Calculated properties

According to scalar-relativistic CCSD(T), an isolated neutral Zr–Xe atom pair (most stable electronic state found within the spin-unrestricted approach) (remark: unlike r2SCAN's) has a net number of unpaired spins (0.6 Å apart) of 2, a net number of unpaired spins (1 Å apart) of 0.00, a net number of unpaired spins (1.1 Å apart) of 0.00, a net number of unpaired spins (1.3 Å apart) of 0.00, a net number of unpaired spins (1.4 Å apart) of 2 and a net number of unpaired spins (1.5 Å apart) of 2.

At the scalar-relativistic r2SCAN level, an isolated pair of neutral Li and Ba atoms (lowest electronic state found, spin-unrestricted) shows a net number of unpaired spins (0.1 Å apart) of 3, a net number of unpaired spins (0.125 Å apart) of 3, a net number of unpaired spins (0.15 Å apart) of 3, a net number of unpaired spins (0.2 Å apart) of 3, a net number of unpaired spins (0.25 Å apart) of 3 and a net number of unpaired spins (0.3 Å apart) of 3.

According to scalar-relativistic r2SCAN, an isolated neutral As–Cs atom pair (most stable electronic state found within the spin-unrestricted approach) (remark: spin-contaminated, so the true ground state's may differ) has a net number of unpaired spins (0.45 Å apart) of 0.00.

According to scalar-relativistic LDA, an isolated pair of neutral N and La atoms (lowest electronic state found, spin-unrestricted) (remark: unlike r2SCAN's) has a net number of unpaired spins (0.25 Å apart) of 0.00, a net number of unpaired spins (0.5 Å apart) of 0.00 and a net number of unpaired spins (0.8 Å apart) of 0.00.